Computed values

TiNbW2Al12 in Pmmm, neutral Al monovacancy (site 1 of 6), 32-atom supercell | r2SCAN+SOC | density of states within about 0.4 eV of the Fermi level: 0.212 states/eV per atom